DFT results

Compound & Space group & System & Method & Remark & Integrated spin magnetization in the atom's Voronoi volume [electrons] \\
\hline
4H-silicon carbide & P63mc & pair made of Si-site P and C-site P (P_Si–P_C), 4H polytype, charge +1, spin 1/2, on the hexagonal site of C and the quasi-cubic site of Si, about Cs symmetry, nucleus: Si with 4 C at 1.88 to 1.89 Å, 2.77 Å from the atom with the most spin, mean of 2 alike & PBEsol on HSE06 geometries & this charge is never the stable one & 0.040 \\
diamond cubic Si & Fd-3m & S on Si's site next to Sn on Si's site, charge +1, spin 1/2, about C3v symmetry, nucleus: Si with 4 Si at 2.36 Å, 5.86 Å from the atom with the most spin, mean of 6 alike & DD-PBE0 on HSE06 geometries & probably depends on the cell's size & 0.007 \\
monoclinic hafnia & P21/c & Hf-site Hg (Hg_Hf), charge -1, spin 1/2, about C1 symmetry, nucleus: Hg with 6 O at 2.12 to 2.40 Å, part of the defect, 2.21 Å from the atom with the most spin & r2SCAN on HSE06 geometries & - & 0.197 \\